Computed values

Within r2SCAN+rVV10, the reaction AsH3(g) → AsH2* + H* (dissociative adsorption) at neighbouring atoms of two dimers in one row (bare Si and bare Si) on otherwise H-covered Si(001)-2×1 (2.36 nm² cell) (remark: not checked against measurements) is found to have an adsorption energy before reaction (negative if bound) of -0.67 eV and a reaction energy (from the separated reactants to the product) of -2.72 eV.
Within RPBE//r2SCAN+rVV10, the ligand transfer F* + SiHCl(CH3)2 → Cl* + SiHF(CH3)2, which hands Cl to a top Si atom (originally bonded to 3 O and 1 F) on amorphous SiO2 with 4.1 F per nm² (1.45 nm² cell) (remark: not checked against measurements; one patch of a glass that a learned potential made) is found to have an adsorption energy before reaction (negative if bound) of 0.49 eV, a reaction energy (from the separated reactants to the separated products) of 0.19 eV, a reaction energy (from the separated reactants to the adsorbed products, before desorption) of 1.08 eV and a desorption energy of the gaseous product of -0.89 eV.